crystal  space group  case  theory  remark  work function [eV]
Cu1 Pt2 Si2 Sr1  -  film, in (10-10) orientation,, thickness ≈ 11 Å, indices referred to the ordered cell, Pd substituted for the outermost Pt  LDA  -  4.40
TaW5Mo4  P4/mmm  (110) surface, 6.7 Å film  r²SCAN  -  4.81
Ba1 Cu2 Rh1  -  film, in (11-20) orientation,, thickness ≈ 8 Å, indices referred to the ordered cell, Ag substituted for the outermost Cu  r²SCAN  -  3.48
RuCoNi  Pmm2  (010) surface, 5.3 Å film  PBEsol  -  4.89
Au1 Pd2 Y2  P4/mbm, #127  (100) surface, 14.8 Å slab  HSE06  -  3.29
Ca9In4  I4/m  (101) surface, 4.9 Å film  HSE06  -  2.64
YNi2CuGa4  R-3m  (11-20) surface, 6.1 Å film  vdW-DF2  -  4.56
Fe5Pd7  C2/m  (100) surface, 6.6 Å film  PBEsol  -  4.55
Al3 Co1 La3 Si2  P-62m, #189  (10-10) surface, 6.1 Å slab  HSE06  -  3.03
Ni3 Rh1 Se8  P-3m1, #164  two-dimensional crystal, 1-layer-thick film  r2SCAN+rVV10  -  5.55
Cr5 Mn1  C2/m, #12  (110) surface, 10.6 Å slab  GAM  -  3.88
BaIrO3  P63mc  (11-20) surface, 11.4 Å film  TASK  doubtful  3.90
YCoSi  P4/nmm  (100) surface, 9.8 Å film  r²SCAN  -  3.34
Al4 Co1 Ni1 Ru2  I4/mmm, #139  (100) surface, 4.2 Å slab  PBEsol  -  4.84
Hf1 S2 Se2 Ta1  C2/m, #12  two-dimensional crystal, 1-layer-thick film  rVV10  doubtful  5.11
Cu2 V1  P6/mmm, #191  (10-10) surface, 7.2 Å slab  optB86b-vdW  -  5.17
Ta3AsP2  P-6m2  (11-20) surface, 5.0 Å film  HISS  -  4.47
Mo1 Re1 S6 Ti1  Cm, #8  two-dimensional crystal, 1-layer-thick film  r2SCAN+D3(BJ)  -  5.59
Nb8 Ru1  I4/mmm, #139  (101) surface, 6.1 Å slab  WC  -  3.20
La2PdGa  P4/mmm  (110) surface, 10.3 Å film  LDA  -  2.99
Ir4 Mg1 Sc5  P4/mmm, #123  (110) surface, 8.9 Å slab  LDA  -  3.61
Ca1 Ge2 Ir1 Mn1  I-4m2, #119  (100) surface, 4.0 Å slab  r²SCAN  -  3.61
Al1 Ca1 Si1 Zn2  I-4m2, #119  (100) surface, 6.0 Å slab  rev-vdW-DF2  -  4.16
Pt1 S1 Se3 Zr1  -  Y-on-Zr substitution (Y_Zr) in a sheet, 1/6 substitution  BLYP  doubtful  5.39